- Sc3Pd2CuIn3 (P-62m): r²SCAN CIELAB lightness L* 80, a* value 0.00, b* (CIELAB color) 11, chroma C* 11
- EuCu2Ge2 (I4/mmm): r²SCAN CIELAB lightness L* 73, a* value 1, b* (CIELAB color) 5, chroma C* 5
- Y6GaSe5 (C2/m): r²SCAN CIELAB lightness L* 61, a* value 2, b* (CIELAB color) 0.00, chroma C* 2
- Sr4GaGe3 (Pmm2): r²SCAN CIELAB lightness L* 71, a* value -4, b* (CIELAB color) -3, chroma C* 5